The etch step (*O)SiF3 + ClF3(g) → *OClF2 + SiF4(g) (ClF3 breaking the last Si-O back bond; once the site has reacted with 1 HF) on α-quartz SiO2(0001) with 9.7 F per nm² (1.44 nm² cell) was studied in RPBE//r2SCAN+rVV10 (remark: not checked against measurements; a better way to the gas may need less), where its E_des of the gaseous product equals -0.60 eV.